DFT results

α-cristobalite SiO2(101) with 4.9 NH2 per nm², reaction NH2* + aniline → NHPh* + NH3, 1.63 nm² cell, gas at 10 Pa by transition-state theory on HSE06-D3(BJ)//r2SCAN+rVV10 (remark: not checked against measurements; the slab has a lower form; the surface is metastable, as it has a lower form) → activation energy from the local Arrhenius slope for gaseous product desorption at 250 °C 0.33 eV, log10 k$_{des}$ (k$_{des}$ in s⁻¹) for the gaseous product at 250 °C 12.0